With PBE0-D3(BJ), we obtain for the gas-phase reaction MoCp(allyl)(CO)2 → Mo(allyl)(CO)2 + Cp a minimum Mo-C distance to the leaving ligand in the reactant of 2.303 angstrom, a longest Mo-C bond length to the leaving ligand in the reactant of 2.394 angstrom, a total Wiberg-Mayer bond index to the leaving ligand of 1.21, a total Bader charge of the departing ligand in the reactant complex of -0.35 e and an electronic dissociation energy to unrelaxed fragments of 553 kJ/mol.
Calculations on the (11-20)-oriented 180° domain wall in Al0.917Ga0.083N with the wurtzite structure (armchair polarity-inversion boundary, single sample of random alloy occupancy over 240 sites) with r2SCAN+rVV10 yield a mean bond distance around Al atoms in the domain interior of 1.890 angstrom, a mean bond distance around Ga atoms in the domain interior of 1.941 angstrom, a lav(Al), domain wall of 1.883 angstrom and a lav(Ga), domain wall of 1.935 angstrom.
With r2SCAN-D4/SMD//B3LYP-D4, we obtain for breaking of the Ge–O bond in the GeO2 model compound Ge(OH)3-OGe(OH)3 by ethanoic acid under aqueous conditions (1 M etchant, 3 more waters treated explicitly, associative channel) (remark: this method missed its lab check) a Gibbs free energy of the product complex relative to the separated reactants at 25 °C of 19.6 kJ/mol.
Calculations on the reaction [C4H9N]H* + Hf(NMe2)4 → [C4H9N]Hf(NMe2)3* + HNMe2 (Hf(NMe2)4 = tetrakis(dimethylamido)hafnium) at a full inhibitor layer of butylamine (bound by BuNH2 → C4H10N* + ½ H2; 2.5 per nm²) on bare Ru(0001) slab (slab cell with a surface area of 1.57 nm²) with optB88-vdW//r2SCAN+rVV10 (remark: not checked against measurements) yield an E(adsorbed products) − E(separated reactants) of -0.42 eV.